{"compound": "SiH3SiHSiH3 adsorbed on the CH2CHCH2-precovered Si-terminated CoSi2(111) surface (6.3 CH2CHCH2/nm²)", "system": "slab area 1.12 × 10⁻¹⁴ cm² per cell", "method": "rev-vdW-DF2", "remark": "the surface itself rearranges; an adsorbed state may be short-lived; the search may have missed a lower arrangement of the layer", "maximum Si-H bond length within the adsorbate [Å]": 1.50, "d_Si–Si of the adsorbed species [Å]": 2.34}
{"compound": "adsorbed SiH2CH2CHCH2 on the Si-terminated (011) surface of MnP-type RhSi (axis convention b < a < c)", "method": "rev-vdW-DF2", "maximum Si-H bond length within the adsorbate [Å]": 1.65}
{"compound": "Si3H8 on the Ni/Si-terminated (111) surface of NiSi", "method": "rev-vdW-DF2", "remark": "some starts fell apart, so it may be short-lived", "maximum Si-H bond length within the adsorbate [Å]": 1.55, "d_Si–Si of the adsorbed species [Å]": 2.35}
{"compound": "Si2H6 adsorbed on Mo(110) precovered with 2.9 (CH3)3CN per nm²", "system": "1.75 nm² cell", "method": "rev-vdW-DF2", "remark": "it may split as it lands", "maximum Si-H bond length within the adsorbate [Å]": 1.50, "d_Si–Si of the adsorbed species [Å]": 2.35}